aqueous [Hg(C2H8N2)2]²⁺, roughly tetrahedral, singlet, ligand bound by 4 amine N; ligand, in any protonation state: ethylenediamine; B3LYP-D4/C-PCM with no outer waters; N–H distance for the bond involving the most positive hydrogen atom 1.022 Å; zero-point vibrational energy (ZPVE) 601.0 kJ/mol; CN of Hg 4
aqueous [AsO3(C2H4NO2)]²⁻, distorted tetrahedral, singlet, ligand bound by 1 amine N; ligand, in any protonation state: glycinate; B3LYP-D4/C-PCM with no outer waters; N–H distance for the bond involving the most positive hydrogen atom 1.026 Å; zero-point vibrational energy (ZPVE) 205.9 kJ/mol; CN of As 4